Calculated properties

HSE06 run on BaSr5Ti4O14 (space group Cmmm, no. 65) finished: energy of mixing from Sr3Ti2O7 and Ba3Ti2O7 in the I4/mmm structure = 3.065 meV/atom